half-Heusler PtYbSb (110) (11.5 Å film) was studied in r2SCAN+SOC (remark: doubtful: it includes the strain energy of another functional's geometry), where its E_surf equals 1.07 J/m².